Calculated properties

According to r²SCAN+rVV10, substitutional Bi on the Se site in trigonal TaPtSe2Te2 (space group P-3m1) (1-in-8 replacement) has a ΔE_sub of 0.6 eV.